formula	space group	functional	result	lab value
Ag2Ga2TeSe3	C2	the study of doping limits (r2SCAN, against HSE06's band edges)	EC − EF at the n-type doping limit 0.29 eV; p-type pinning level E_pin − E_VBM -0.04 eV; larger of the n-type and p-type doping limits 0.29 eV	-
monoclinic KCu₃Te₂	C2/m	HSE	calculated Eg (direct) 1.36 eV; calculated SOC-corrected band gap 1.27 eV	-
monoclinic RuSbS	P2₁/c	HSE06 with spin-orbit coupling where it matters, at 300 K	m*_DOS,h (HSE06) 1.06 m_e	-
beta-silver vanadium trioxide	Cm	r²SCAN	crystal density 5.51 g/cm^3; formation energy with respect to competing phases -11 meV atom⁻¹; cohesive energy 5.05 eV per atom	AgVO3 (orthorhombic): density = 5200 kg/m³